Computed values

Calculations on a Ga atom (bonded to 4 O; 3.82 Å from the defect) at an O vacancy (charge 0; the missing O was bonded to 1 In and 2 Ga; nearest metals Ga at 1.5 Å, In at 1.9 Å, Ga at 2.7 Å, Zn at 3.2 Å and Zn at 3.3 Å) in InGaZnO4 in a low-density amorphous state at 4.75 g/cm³ with HSE06 on r2SCAN geometries (remark: such values missed their lab check; a learned potential made the glass; the sign means little, as η is near 1) yield a ⁷¹Ga NMR quadrupolar coupling parameter C_Q of 14.7 MHz.